First-principles data

When Ni2ZrAl (Fm-3m) is calculated with GGA-PBEsol (remark: not checked against measurements; the lattice has imaginary phonons at 295 K in one or more functionals), the ballistic conductance per area (across the (001) plane) is 0.713 ×10¹⁵ S/m², the ballistic conductance per area (across the (110) plane) is 0.794 ×10¹⁵ S/m², the ballistic conductance per area (across the (111) plane) is 0.863 ×10¹⁵ S/m² and the ballistic conductance per area (mean over all planes) is 0.801 ×10¹⁵ S/m².
We ran HSE06 on body-centered cubic V (remark: not checked against measurements; this method has a lower state, which isn't used) and found that its ballistic conductance per area (across the (001) plane) is 2.16 ×10¹⁵ S/m², its ballistic conductance per area (across the (110) plane) is 2.06 ×10¹⁵ S/m², its ballistic conductance per area (across the (111) plane) is 2.06 ×10¹⁵ S/m² and its ballistic conductance per area (mean over all planes) is 2.09 ×10¹⁵ S/m².